At the PET-OMat-S (machine-learned potential) level, Sn5Ge10Pb (space group P3m1, no. 156) ((0001) biaxial strain, ε = -2%) shows a mean atomic volume of 28.1 Å³ per atom.
According to r²SCAN, MgB2Se4 (space group I4/m, no. 87) has an elastic-constant Debye temperature T_D of 292.4 K.
According to r²SCAN, CsCoS2 (space group R3m) (on the lattice of CsIrS2) has a hole effective mass m_h* harmonically averaged over directions of 2.398 m_e, a G_Hill of 34.47 GPa, a Young's modulus E in the Hill approximation of 82.76 GPa, an elastic constant C11 of 95.55 GPa and an elastic constant C12 of 20.56 GPa.
At the SevenNet-l3i5 (machine-learned potential) level, TaNi3 (space group Pmmn) (-1% uniaxial strain along [100]) shows an elastic strain energy of 0.761 meV per atom and a stress along the uniaxial loading direction (positive for tension) of -1.943 GPa.
At the MACE-MPA-0 (machine-learned potential) level, MgSc2Ni (space group P4/mmm, no. 123) shows a G_Hill of 29.81 GPa, a Young's modulus E in the Hill approximation of 76.70 GPa, an elastic constant C11 of 112.1 GPa, an elastic constant C12 of 33.68 GPa, an elastic constant C13 of 47.88 GPa and an elastic constant C33 of 66.49 GPa.
According to r²SCAN, MgY (space group Pm-3m, no. 221) (using the MgLa cell parameters) has a bulk modulus B_0 of 27 GPa. When unstrained MgY (Pm-3m) is measured, the bulk modulus is 42 GPa (Voigt average from measured stiffnesses).
According to AK13, Pb3HgSnS5 (space group R3m, no. 160) has an effective mass of electrons of 0.51 m_e.
According to PBEsol0, Ba3SSe2 (space group P-3m1, no. 164) (ε_biax = +2% in the (11-20) plane, all other strains zero) has a calculated minimum direct band gap of 3.705 eV.